Calculations on CsCl-type PdLi (space group Pm-3m) with WC yield a DOS within ~0.2 eV of E_F of 0.329 states/eV per atom and a mean carrier speed at the Fermi energy of 7.691 10⁵ m/s.